Calculated properties

LiAg4F7 (P1); HSE; calculated E_g (direct) 1.75 eV
K3TlS3 (C2/m); HSE; calculated E_g (direct) 2.87 eV; calculated SOC-corrected band gap 2.86 eV; calculated direct gap E_g,dir with spin-orbit coupling included 2.86 eV
RbTi2Br6 (C2/m); HSE; calculated E_g (direct) 0.82 eV
C10H6N2O4 (P-1); HSE; calculated E_g (direct) 2.87 eV; calculated SOC-corrected band gap 2.84 eV
FeSi-type osmium monosilicide (P2_13); r²SCAN; calculated E_g (direct) 0.67 eV; calculated SOC-corrected band gap 0.29 eV [measured: band gap = 0.34 eV (direct)]
Cs2HgCdF6 (Fm-3m); HSE; calculated E_g (direct) 3.71 eV; calculated SOC-corrected band gap 3.64 eV; calculated direct gap E_g,dir with spin-orbit coupling included 3.64 eV
RbYCoCl6 (C2); HSE; calculated E_g (direct) 4.67 eV
Al5As2PSe3 (Pmm2); r²SCAN; calculated E_g (direct) 1.54 eV
Rb2NpCl6 (Fm-3m); r2SCAN+rVV10; calculated E_g (direct) 1.75 eV; calculated SOC-corrected band gap 1.64 eV
rocksalt barium selenide; HSE; calculated E_g (direct) 3.04 eV; calculated SOC-corrected band gap 2.66 eV; calculated direct gap E_g,dir with spin-orbit coupling included 2.86 eV [measured: smallest direct gap = 3.66 eV (NaCl type, single crystal, 2 K, direct gap at X point), band gap = 3.42 eV (NaCl structure, 2 K, indirect, X-Gamma)]
CaCuCmO3Cl (P4/nmm); HSE; calculated E_g (direct) 2.95 eV
RbTl2UI6 (R3); HSE; calculated E_g (direct) 3.05 eV
BiCu(PO4)2 (P2_1/m); HSE; calculated E_g (direct) 0.84 eV; calculated SOC-corrected band gap 0.80 eV
Rb6AlAs3 (P21/m); HSE; calculated E_g (direct) 1.05 eV; calculated SOC-corrected band gap 0.91 eV
Ca2ErUO6 (R3); r2SCAN+U (remark: 4f levels left out); calculated E_g (direct) 2.78 eV; calculated SOC-corrected band gap 2.45 eV
Li4Ni2OF7 (Cm); HSE; calculated E_g (direct) 2.99 eV